monoclinic ordered KLiTe0.25Se0.75 [Pm] by CAM-B3LYP (remark: doubtful: it includes the strain energy of another functional's geometry) => ΔH_mix relative to KLiTe (Pnma) and KLiSe (Pnma) 9.709 meV/atom
tetragonal ordered Hf0.5Zr0.5Cu [P4mm] by DFT (PBEsol) (remark: without LO-TO splitting) => highest-frequency Γ mode without LO–TO splitting 206 cm^-1
orthorhombic YSI [Pmmn] by optB88-vdW => calculated minimum vertical band gap 2.538 eV
lonsdaleite Ge by MACE-MPA-0 (machine-learned potential) => lowest Γ-point phonon frequency excluding acoustic modes (imaginary reported as negative) 75.73 cm^-1